Al [Fm-3m], randomly placed Ag atoms on Al sites, 5.8 per 100 lattice sites | PBEsol | typical nearest-neighbor distance d(Ag–Ag) 3.64 Å | typical distance d(Ag–Al) to the closest Al atom 2.83 Å | typical nearest-neighbor distance d(Al–Al) 2.83 Å